tetragonal CoTa8SiSb4H2 (I422), face: (0 0 1) / r2SCAN meta-GGA (remark: with most of the surface rearranged) / weighted surface energy γ̄ (Wulff shape) 1.00 J m⁻² / flatness of the equilibrium crystal habit 1 / equilibrium crystal shape (ECS) elongation 1.03 / sphericity of the equilibrium crystal shape 0.97 / formation energy of a 5 nm nanoparticle 0.180 eV/atom / A({001})/A_total from the Wulff construction 6 %
tetragonal W5Nb4Ta12NaSe2 (P4/mmm) / r2SCAN meta-GGA / weighted surface energy γ̄ (Wulff shape) 0.78 J m⁻² / area fraction of the dominant facet family in the Wulff shape 77 % / flatness of the equilibrium crystal habit 6.51 / equilibrium crystal shape (ECS) elongation 1 / sphericity of the equilibrium crystal shape 0.54 / formation energy of a 5 nm nanoparticle -0.020 eV/atom
monoclinic yttrium oxide hydroxide / r2SCAN meta-GGA / weighted surface energy γ̄ (Wulff shape) 0.63 J m⁻² / area fraction of the dominant facet family in the Wulff shape 34 % / flatness of the equilibrium crystal habit 1.81 / equilibrium crystal shape (ECS) elongation 1.17 / sphericity of the equilibrium crystal shape 0.83 / formation energy of a 5 nm nanoparticle -2.803 eV/atom
cubic GeSe (germanium(II) selenide) (P2_13) / r2SCAN+rVV10 / weighted surface energy γ̄ (Wulff shape) 0.26 J m⁻² / flatness of the equilibrium crystal habit 1 / equilibrium crystal shape (ECS) elongation 1 / formation energy of a 5 nm nanoparticle -0.122 eV/atom
monoclinic La18CsO27 (C2/m) / r2SCAN meta-GGA / weighted surface energy γ̄ (Wulff shape) 0.22 J m⁻² / area fraction of the dominant facet family in the Wulff shape 81 % / flatness of the equilibrium crystal habit 7.86 / equilibrium crystal shape (ECS) elongation 1.03 / sphericity of the equilibrium crystal shape 0.48
orthorhombic SrTeO4 (strontium tellurate) (Pbcn) / r2SCAN meta-GGA / weighted surface energy γ̄ (Wulff shape) 0.70 J m⁻² / area fraction of the dominant facet family in the Wulff shape 38 % / flatness of the equilibrium crystal habit 1.15 / equilibrium crystal shape (ECS) elongation 1.01 / sphericity of the equilibrium crystal shape 0.92 / formation energy of a 5 nm nanoparticle -1.875 eV/atom
trigonal NiRb2TeO6 (P-3m1) / r2SCAN+U / weighted surface energy γ̄ (Wulff shape) 0.31 J m⁻² / area fraction of the dominant facet family in the Wulff shape 86 % / flatness of the equilibrium crystal habit 1 / equilibrium crystal shape (ECS) elongation 4.92 / formation energy of a 5 nm nanoparticle -1.280 eV/atom
rhombohedral CeLi6K2O6 (R-3) / r2SCAN meta-GGA / weighted surface energy γ̄ (Wulff shape) 0.59 J m⁻² / area fraction of the dominant facet family in the Wulff shape 63 % / flatness of the equilibrium crystal habit 1 / equilibrium crystal shape (ECS) elongation 1.31 / formation energy of a 5 nm nanoparticle -2.100 eV/atom
hexagonal AlFe6Sb3 (P6_3/m) / r2SCAN meta-GGA / weighted surface energy γ̄ (Wulff shape) 0.65 J m⁻² / area fraction of the dominant facet family in the Wulff shape 70 % / flatness of the equilibrium crystal habit 1 / equilibrium crystal shape (ECS) elongation 1.95 / sphericity of the equilibrium crystal shape 0.88 / formation energy of a 5 nm nanoparticle 0.151 eV/atom
tetragonal ordered Sr0.5Ca0.5Er3Ir7Si7 (P4mm) / r2SCAN meta-GGA / weighted surface energy γ̄ (Wulff shape) 0.83 J m⁻² / area fraction of the dominant facet family in the Wulff shape 73 % / flatness of the equilibrium crystal habit 5.09 / equilibrium crystal shape (ECS) elongation 1 / sphericity of the equilibrium crystal shape 0.60 / formation energy of a 5 nm nanoparticle -0.946 eV/atom
trigonal Ge5Te2 (P-3m1) / r2SCAN+rVV10 (remark: with most of the surface rearranged) / weighted surface energy γ̄ (Wulff shape) 0.36 J m⁻² / area fraction of the dominant facet family in the Wulff shape 50 % / flatness of the equilibrium crystal habit 2.23 / equilibrium crystal shape (ECS) elongation 1 / sphericity of the equilibrium crystal shape 0.82 / formation energy of a 5 nm nanoparticle 0.144 eV/atom
Rb2Mg7Te8 (P-4m2) / r2SCAN+rVV10 / weighted surface energy γ̄ (Wulff shape) 0.33 J m⁻² / area fraction of the dominant facet family in the Wulff shape 52 % / flatness of the equilibrium crystal habit 2.35 / equilibrium crystal shape (ECS) elongation 1 / sphericity of the equilibrium crystal shape 0.79 / formation energy of a 5 nm nanoparticle -0.944 eV/atom